First-principles data

crystal; symmetry; functional; remark; mean atomic volume [Å³/atom]
Fe3Cu2; R-3m; r2SCAN; "not the ground state; doubtful"; 11.9